Computed values

Within HISS, an O vacancy near the interface of amorphous SiO2 on monolayer MoS2 (4.1 Å into the amorphous SiO2 from interface 1, at a site bonded to 2 Si) (remark: one site in one model; shallow levels aren't counted) is found to have a thermodynamically stable charge state over the entire 1L-MoS2 band gap of 0.00 e.